Calculated properties

Formula & Symmetry & Functional & Calculated minimum direct energy gap [eV] \\
\hline
monoclinic NaO$_5$TiU & #15 & HSE06 & 3.86 \\